Calculated properties

Within hybrid DFT (HSE06), PmMnOSe2 [P4/nmm] (remark: 4f levels left out) is found to have a calculated spin-resolved band gap (one channel) of 1.70 eV.